We ran PBEsol0 on As₄O₇ (P-1) and found that its calculated smallest direct gap is 4.631 eV.

When Ag₂CaSnS₄ (I-42m) is calculated with sX-LDA, the calculated smallest direct gap is 1.892 eV.

We ran r²SCAN+rVV10 on Mg₂Ga₃AlO₈ (R3m) (-0.75% biaxial strain in the (0001) plane) and found that its calculated smallest direct gap is 4.023 eV.

When RbAg2AuS2 (C2/m) (+1.6% biaxial strain in the (010) plane) is calculated with DFT (LDA), the calculated smallest direct gap is 1.876 eV.

We ran hybrid DFT (HSE06) on Cd₃In₂GaP₃Se₃ (Cm) (at 2 GPa) and found that its calculated smallest direct gap is 1.568 eV.

When Al₄CN₂O (I-42m) is calculated with DFT-PBEsol, the calculated smallest direct gap is 2.434 eV.

When Cd₂ZnTe₃ (P3m1) (+1% biaxial strain in the (0001) plane) is calculated with hybrid DFT (HSE06), the calculated smallest direct gap is 1.534 eV, the energy relative to the unstrained cell is 1.573 meV/atom and the mean in-plane stress, positive in tension is 0.750 GPa.

We ran CAM-B3LYP on Ca2AgAuO4 (C2/m) and found that its calculated smallest direct gap is 5.596 eV, its shear modulus (Hill average) is 45.84 GPa, its Young's modulus (Hill average) is 119.9 GPa, its Poisson's ratio (Hill average) is 0.308, its longitudinal speed of sound in a polycrystal is 4.967 km/s and its transverse speed of sound in a polycrystal is 2.618 km/s.

We ran DFT-PBEsol on LiNbO3-type magnesium titanium trioxide (R3c) and found that its calculated smallest direct gap is 3.652 eV. In the lab, MgTiO3 (geikielite, R-3) shows a band gap of 3.7 eV.

We ran PBEsol+D3(BJ)-ATM on Mg₄TeSe₃ (Pm-3m) (-1% biaxial strain in the (111) plane) and found that its calculated smallest direct gap is 1.211 eV.

We ran hybrid DFT (HSE06) on YOH (R-3m) and found that its calculated smallest direct gap is 4.951 eV.

We ran hybrid DFT (HSE06) on Mg₂SnPbS₂Se₂ (Cm) (-1% uniaxial strain along [001]) and found that its calculated smallest direct gap is 1.976 eV.

When CuCdAlTe3 (Cm) is calculated with DD-r²SCANH+SOC, the calculated smallest direct gap is 1.496 eV.

When magnesium boronitride (Mg₃BN₃) (P6₃/mmc) (-0.75% biaxial strain in the (0001) plane) is calculated with DFT-PBEsol, the calculated smallest direct gap is 1.373 eV.

We ran r²SCAN0+SOC on AgInAt₄ (I-4) (-0.8% biaxial strain in the (001) plane) and found that its calculated smallest direct gap is 2.044 eV.

We ran hybrid DFT (HSE06) on Cd₃Zn₃S₂Te₄ (Cm) (+0.5% biaxial strain in the (001) plane) and found that its calculated smallest direct gap is 1.051 eV, its energy relative to the unstrained cell is 0.407 meV/atom and its mean in-plane stress, positive in tension is 0.450 GPa.